YbSe2 (Pa-3, #205) by r²SCAN => net moment 0.00 μB/atom
Zn(OH)2·H2O (P1, #1), (100) facet by GGA-PBEsol => surface energy 0.30 J/m2
CuTcSc2 (Fm-3m, #225), compare: elements by DFT-LDA => volume in LDA 15.71 Å³ per atom, formation energy in LDA -0.261 eV per atom
Mg2CuSe6 (Pbca, #61) by r2SCAN+rVV10 => bulk modulus 62 GPa
layered hexagonal MoMgN2, (10-13) facet by r²SCAN => surface energy 2.78 J/m2
NbAu3Te4 (P-43m, #215), temperature: 900, bands: hse06, carriers: electrons, doping: 19 by AMSET without the carriers' screening of phonons (r2SCAN's bands fitted to HSE06's, with spin-orbit coupling) => Seebeck coefficient with 10¹⁹ electrons per cm³ at 900 K by AMSET -626 μV/K, peak power factor with electrons at 900 K by AMSET 27.0 μW/(cm K²), peak power factor with electrons at 900 K by AMSET along the best axis 27.0 μW/(cm K²), ratio of the best axis's peak power factor with electrons at 900 K by AMSET to the worst axis's at that doping 1.0, peak figure of merit with electrons at 900 K for an assumed lattice 1.64
VAl2BaO6 (Cmc2_1, #36) by r2SCAN+U (remark: the magnetic order is undecided) => largest atomic moment 0.76 μB, magnetisation 0.09 T, lead of parallel spins over the best other order 0.0 meV per magnetic atom
Li2MgNb4O8 (P2/m) by r²SCAN => computed least direct gap 1.79 eV
LiAu (Fm-3m), no spin by HSE => volume 18.0 Å³/atom
Ni9Mg2Ge8 (P-31m, #162) by r²SCAN => density 7.59 g/cm³, cohesive energy 4.28 eV/atom, states at Fermi level 0.282 per eV per atom
RuZn5 (Immm) by GGA-PBEsol => density 8.84 g/cm³, energy above competing phases 15 meV/atom, states at Fermi level 0.32 per eV per atom
beta-Al2TiO5 (Cmcm) by r²SCAN => net moment 0.00 μB/atom
defect chalcopyrite Al2HgTe4 by DD-r2SCANH with spin-orbit coupling => excess of the least direct gap over the band gap by DD-r2SCANH 0.02 eV
In2LiS4 (Fd-3m, #227), (310) facet by r2SCAN+rVV10 => surface energy 0.27 J/m2
La14Ti12O45 (P1) by r2SCANh, of the electrons alone, at long wavelengths => birefringence 0.078, refractive index 2.281
chalcopyrite BeGeP2, (211) facet by r²SCAN => surface energy 1.22 J/m2
Os8Ga4Sn3Ge6 (C2/c) by r²SCAN => shear modulus 93 GPa, Young's modulus 240 GPa
Au8ZnHg3O16 (P-4, #81) by r2SCAN+rVV10 with the gap of HSE06, with independent particles => film's extinction coefficient k at 633 nm 0.00, film's refractive index n at 633 nm 2.79
TiAlB2O6 (C2/c, #15) by r2SCAN+U, at 300 K with vibrations => volume at 300 K with vibrations by r2SCAN+U 8.06 Å³ per atom
Sn6ON7 (R3m) by r²SCAN => least plasma energy over polarisations 2.88 eV, ratio of the second-greatest to the greatest of the three principal plasma energies 0.93, share of sunlight that a flat surface absorbs 73 %, transmittance of daylight through a film 10 nm thick 87 %, plasmonic quality −ε1/ε2 at 633 nm 0.00, reflectance at 633 nm 15 %
Cu4Se3S (P3m1, #156) by r2SCAN+rVV10 => volume 18.9 Å³/atom
BaSb2F12 (P-1, #2) by r2SCAN, of the electrons alone, at long wavelengths => birefringence 0.022, refractive index 1.489
Re3Mo (P6_3/mmc, #194) by r²SCAN => volume 15.0 Å³/atom
BiLiSe2 (R-3m, #166) by HSE => complexity factor of the electrons in HSE06 1.2, electron mass in HSE06, in the lightest direction 0.17 mₑ, electron mass in HSE06, in the heaviest direction 0.84 mₑ, least vertical distance from the electrons' band to the next, near its edge, in HSE06 1.69 eV, assured complexity factor of the electrons in HSE06 1.2, assured density-of-states mass of the electrons in HSE06 0.26 mₑ